crystal & system & method & remark & result \\
\hline
atomic Cl adsorbed on α-cristobalite SiO2(101) with 2.4 OSiMe3 and 2.4 OH per nm² & adsorbate loading of 0.61 per nm² & r2SCAN+rVV10 & not checked against measurements; one of several forms of this termination; at best metastable, as a reacted form is lower in r2SCAN+rVV10 & adsorption energy (negative if bound) -0.64 eV; adsorption energy with respect to 1/2 Cl$_2$(g) 0.67 eV \\
Ru(cymene)(chd) adsorbed on Ru(0001) precovered with 5.0 H per nm² & 1.59 nm² cell, chd: 1,3-cyclohexadiene, cymene: p-cymene & r2SCAN+rVV10//rev-vdW-DF2 & the same calculation in rev-vdW-DF2 missed its lab check on clean surfaces; the search may have missed a lower arrangement of the layer & adsorption energy E$_{ads}$ (negative = bound) -2.20 eV; adsorption energy relative to that on the clean surface (positive = destabilized) 0.14 eV \\